DFT results

orthorhombic Nd<sub>3</sub>S<sub>2</sub>Br<sub>5</sub> [No. 62], substitutional Ru impurity at the Nd site | the study of a defect in HSE06 (with r2SCAN+rVV10's lattice and size correction) (remark: 4f levels left out) | defect's donor level by HSE06, below the conduction-band bottom: 2.85 eV | defect's acceptor level by HSE06, above the valence-band top: 1.81 eV | defect's deepest level by HSE06, from the nearer band edge: 1.81 eV
(201)-oriented tetragonal CoNiSi<sub>4</sub> surface [No. 123], NSP calculation | r2SCAN | surface energy: 1.71 J/m2
IrO3 [R-3c], (21-31) surface | r2SCAN | surface energy: 0.90 J/m2
orthorhombic Zr<sub>5</sub>Ge<sub>2</sub>Te<sub>2</sub> [No. 64] | r2SCAN | formation energy: -0.93 eV/atom
orthorhombic K<sub>2</sub>SnP<sub>2</sub> [No. 72] | r2SCAN+rVV10 | magnetic moment: 0.00 μB/atom
NaSbBr4 [P2/c], (11-1) surface | r2SCAN+rVV10 | surface energy: 0.19 J/m2
tetragonal Zr<sub>4</sub>CoCu [No. 97] | r2SCAN | bulk modulus: 108 GPa
Pt2AgIn [P4/mmm] | r2SCAN | magnetic moment: 0.00 μB/atom
hexagonal CsScTe<sub>2</sub> [No. 194], NSP calculation | r2SCAN | density: 4.97 g/cm³ | cohesive energy: 3.78 eV/atom
(113)-oriented tetragonal Ni<sub>5</sub>GeSi surface [No. 123] | r2SCAN | adsorption energy of H by r2SCAN: -1.03 eV | adsorption energy of O by r2SCAN: -0.32 eV | adsorption energy of H less that of O by r2SCAN: -0.71 eV
rhombohedral RuSi<sub>15</sub>N<sub>32</sub> [No. 148] | r2SCAN | largest atomic moment: 1.10 μB | magnetisation: 0.00 T | lead of parallel spins over the best other order: -2 meV per magnetic atom
(111)-oriented cubic Zr<sub>3</sub>Cu<sub>3</sub>O surface [No. 227] | r2SCAN | surface energy: 1.71 J/m2
BaErCuS3 [Cmcm] | a search for surface states (r2SCAN+rVV10) (remark: 4f levels left out) | computed reach of empty surface states into the gap: 0.00 eV | computed reach of filled surface states into the gap: 0.01 eV | computed part of the gap that surface states fill: 0.01 eV
tetragonal Cr<sub>8</sub>ZrTi<sub>7</sub>F<sub>48</sub> [No. 139] | r2SCAN+U | volume: 15.8 Å³/atom
MgAs4 [P41212] | r2SCAN+rVV10 | computed least direct gap: 1.13 eV
orthorhombic tungsten difluoride dioxide (WO<sub>2</sub>F<sub>2</sub>) [No. 26], (100) face | HSE06, as a correction to r2SCAN+rVV10 | ionisation energy by HSE06 at the most stable face: 9.98 eV | electron affinity by HSE06: 6.02 eV
monoclinic titanium trisulfide (TiS<sub>3</sub>) [No. 11] | optB86b-vdW | barrier to sliding: 2.00 meV/Å² | barrier to sliding, at the harder gap if there are two: 2.00 meV/Å²
tetragonal Pt<sub>5</sub>CdP [No. 123] | r2SCAN | bulk modulus: 219 GPa
orthorhombic Sc<sub>7</sub>SbSe<sub>5</sub> [No. 63] | r2SCAN+rVV10, with faces that a learned potential relaxed and DFT didn't | formation energy of a 5 nm particle, from slabs that a learned potential relaxed and DFT didn't: -1.445 eV per atom
Ac4N3 [R-3m] | r2SCAN+D4 | shear modulus: 21 GPa | Young's modulus: 58 GPa
Ti4Cd2N [Fd-3m], (210) surface | r2SCAN | surface energy: 1.40 J/m2
Fe3CoAl4 [P4/mmm] | r2SCAN | volume: 12.2 Å³/atom
monoclinic Al<sub>4</sub>Ge<sub>2</sub>O<sub>8</sub>(OH)F<sub>3</sub> [No. 7] | r2SCAN | formation energy: -2.83 eV/atom
tetragonal Sc<sub>2</sub>CuSb<sub>4</sub> [No. 115] | r2SCAN | formation energy: -0.57 eV/atom
cubic Ni<sub>3</sub>Ga<sub>4</sub>Al<sub>3</sub> [No. 229] | r2SCAN | formation energy: -0.37 eV/atom
Pd5Te2 [C2/m], (001) surface | r2SCAN | work function: 4.86 eV
zircon scandium vanadate, neutral O vacancy defect, μ_O at the O-rich limit | r2SCAN | formation energy: 5.40 eV
rhombohedral Sc<sub>2</sub>In<sub>2</sub>S [No. 166] | r2SCAN | formation energy: -1.03 eV/atom
rhombohedral Y<sub>4</sub>ZnTe<sub>3</sub> [No. 166] | r2SCAN+rVV10 | bulk modulus: 64 GPa
trigonal Sc<sub>3</sub>Bi<sub>2</sub>S [No. 164] | r2SCAN | shear modulus: 43 GPa | Young's modulus: 108 GPa
tetragonal Sr<sub>2</sub>TaNb<sub>4</sub>O<sub>9</sub> [No. 123] | r2SCAN | volume: 13.0 Å³/atom
U2TcN2 [I4/mmm] | r2SCAN | magnetic moment: 0.59 μB/atom